r2SCAN+U gives V₂Si₄O₁₁ (space group P-1, No. 2) a constant-volume specific heat capacity at 298 K of 0.688 J g⁻¹ K⁻¹.

r2SCAN and HSE06 gives PuO₂ (space group Fm-3m, No. 225) a largest ω_LO among the polar modes of 570 cm^-1. When PuO2 (Fm-3m) is measured, the zone-centre LO phonon is 578 cm⁻¹ (1LO Raman band, Raman spectroscopy).